Computed values

Task: estimate the HSE06 + SOC result for Al0.9375Ga0.0625As0.8125P0.1875/GaAs on GaAs(001).
Answer: conduction band offset ΔEc (positive if lower in Al0.9375Ga0.0625As0.8125P0.1875) -0.0315 eV, valence band offset ΔEv (positive if lower in GaAs) -0.621 eV, theoretical band gap of Al0.9375Ga0.0625As0.8125P0.1875 1.96 eV and theoretical band gap of GaAs 1.30 eV

Task: estimate the HSE06 + SOC result for a Zn0.25Mg0.75S0.4375Te0.5625/Zn0.3125Mg0.6875Se0.0625Te0.9375 heterostructure (substrate: ZnTe(001)).
Answer: conduction band offset ΔEc (positive if lower in Zn0.25Mg0.75S0.4375Te0.5625) 0.347 eV, valence band offset ΔEv (positive if lower in Zn0.3125Mg0.6875Se0.0625Te0.9375) -0.395 eV, theoretical band gap of Zn0.25Mg0.75S0.4375Te0.5625 2.54 eV and theoretical band gap of Zn0.3125Mg0.6875Se0.0625Te0.9375 2.49 eV

Task: estimate the a dielectric-dependent hybrid + SOC result for a β-Ga1.75In0.25O3/β-Al0.75In0.5Ga0.75O3 heterostructure (substrate: β-Ga2O3(−201)).
Answer: conduction band offset ΔEc (positive if lower in β-Ga1.75In0.25O3) 0.247 eV, theoretical band gap of β-Ga1.75In0.25O3 4.87 eV and theoretical band gap of β-Al0.75In0.5Ga0.75O3 4.97 eV

Task: estimate the HSE06 + SOC result for CdSe0.1875Te0.8125/CdTe on CdTe(110).
Answer: conduction band offset ΔEc (positive if lower in CdSe0.1875Te0.8125) 0.237 eV, valence band offset ΔEv (positive if lower in CdTe) -0.0626 eV, theoretical band gap of CdSe0.1875Te0.8125 1.09 eV and theoretical band gap of CdTe 1.27 eV

Task: estimate the HSE06 + SOC result for a GaP0.875As0.125/Ga0.8125Al0.1875As heterostructure (substrate: GaAs(001)).
Answer: conduction band offset ΔEc (positive if lower in GaP0.875As0.125) 0.0432 eV, valence band offset ΔEv (positive if lower in Ga0.8125Al0.1875As) -0.124 eV, theoretical band gap of GaP0.875As0.125 1.61 eV and theoretical band gap of Ga0.8125Al0.1875As 1.53 eV

Q: What does a dielectric-dependent hybrid + SOC give for a β-Ga1.75In0.25O3/β-Ga2O3 heterostructure (substrate: β-Ga2O3(010))?
A: The conduction band offset ΔEc (positive if lower in β-Ga1.75In0.25O3) is 0.237 eV, the theoretical band gap of β-Ga1.75In0.25O3 is 4.85 eV and the theoretical band gap of β-Ga2O3 is 5.04 eV.

Task: estimate the HSE06 + SOC result for an InAs/AlSb0.875As0.125 heterostructure (substrate: GaSb(001)).
Answer: conduction band offset ΔEc (positive if lower in InAs) 1.38 eV, valence band offset ΔEv (positive if lower in AlSb0.875As0.125) -0.131 eV, theoretical band gap of InAs 0.263 eV and theoretical band gap of AlSb0.875As0.125 1.51 eV

Q: What does HSE06 + SOC give for an In0.3125Al0.1875Ga0.5As0.625P0.375/Ga0.375In0.625As heterostructure (substrate: InP(001))?
A: The conduction band offset ΔEc (positive if lower in In0.3125Al0.1875Ga0.5As0.625P0.375) is -0.527 eV, the valence band offset ΔEv (positive if lower in Ga0.375In0.625As) is -0.156 eV, the theoretical band gap of In0.3125Al0.1875Ga0.5As0.625P0.375 is 1.22 eV and the theoretical band gap of Ga0.375In0.625As is 0.536 eV.